A Ga atom (bonded to 4 O; 3.32 Å from the defect) at an O vacancy (charge +2; the missing O was bonded to 1 In, 2 Ga and 1 Zn; nearest metals In at 2.4 Å, Ga at 2.5 Å, Zn at 2.5 Å, Ga at 2.7 Å and Ga at 3.3 Å) in reduced-density amorphous InGaZnO4 (ρ = 5.53 g cm⁻³) was studied in DFT (r2SCAN) (remark: such values missed their lab check; a learned potential made the glass), where its quadrupole coupling C_Q of ⁷¹Ga equals -15.0 MHz and its field-gradient asymmetry η equals 0.60.